Q: What does r2SCAN+U, at 0 K, by one route give for Nb2Fe2Pb3BaO12 (#39)?
A: The spontaneous electric polarisation (P_s) is 55.5 μC/cm².